DFT results

Task: estimate the DFT (r2SCAN) result for a Sn_Fe center in Rb3FeO3 [No. 12] (1 in 6) (remark: doubtful).
Answer: calculated largest gap near EF 0.877 eV

Task: estimate the DFT (r2SCAN) result for ordered Al0.5Ga1.5SSe2 [No. 1].
Answer: polycrystalline transverse sound velocity 2.329 km/s and elastic Debye temperature θD 265.1 K

Task: estimate the GAM result for a (110)-oriented film of Sr2PdAg (about 13 Å thick, with Li for the outermost Ag) (remark: doubtful).
Answer: density of electronic states g(E) within roughly 0.2 eV on either side of the Fermi level 0.545 states/eV per atom

Task: estimate the DFT (r2SCAN) result for a neutral C_i center in CaCu7O12 [No. 204] (40-atom cell).
Answer: density of electronic states g(E) within roughly 0.4 eV on either side of the Fermi level 0.365 states/eV per atom

Task: estimate the DFT-PBEsol result for ordered Cd0.25Zn0.75Se0.75Te0.25 [No. 44].
Answer: hole effective mass mh* harmonically averaged over directions 0.190 m_0

Q: What does SOGGA give for tantala [No. 65]?
A: The calculated largest gap near EF is 2.135 eV and the calculated ε(lowest unoccupied) − ε(highest occupied) is 2.135 eV.
In the lab, Ta2O5 (phase not stated) shows a band gap of 4.0 eV (n-type).

Q: What does DFT (r2SCAN) give for Mg6LaSc [P4/mmm]?
A: The unit-cell edge length a is 5.155 Å and the lattice constant c is 7.388 Å.

Task: estimate the DFT (LDA) result for a neutral Ni_Pb center (7-fold site) in La4Ni3Pb4 [No. 146] (33-atom cell).
Answer: density of electronic states g(E) within roughly 0.4 eV on either side of the Fermi level 0.778 states/eV per atom

Task: estimate the DFT (r2SCAN) result for the (11-20) surface plane of RaRhF6 [No. 166] (3.8 Å film).
Answer: highest spin magnetic moment among all atomic sites 0.641 Bohr magnetons

Q: What does r2SCAN+SOC give for a Mo_Zr center (14-fold site) in Zr5Si3 [No. 69] (1 in 20)?
A: The energy of substitution is 0.16 eV.

Q: What does PET-OMat-S (machine-learned potential) give for Pt16BiSb [C2/m]?
A: The Voigt–Reuss–Hill shear modulus is 21.79 GPa, the Hill-averaged Young's modulus is 63.15 GPa, the highest Γ-point phonon frequency of the simulation cell is 170.1 1/cm, the Pt8Sb–Pt8Bi mixing energy (I4/mmm endmembers as reference) is 1.108 meV/atom, the Poisson's ratio (Voigt–Reuss–Hill average) is 0.449 and the isotropic aggregate VP is 3.474 km/s.

Task: estimate the DFT (r2SCAN) result for RuNiGaAl [No. 47].
Answer: density of electronic states g(E) within roughly 0.4 eV on either side of the Fermi level 0.298 states/eV per atom